formula & symmetry & functional & result \\
\hline
CoPdPt & R3m, #160 & DFT (r2SCAN) & density 14.21 g/cm3; cohesive energy (E_coh) 4.88 eV atom⁻¹; total DOS at the Fermi energy 0.856 per eV per atom \\
Gd2O5Zr & Cmcm, #63 & DFT (r2SCAN) & density 6.24 g/cm3; E_hull (compound itself excluded from the hull) 54 meV/atom; cohesive energy (E_coh) 7.19 eV atom⁻¹ \\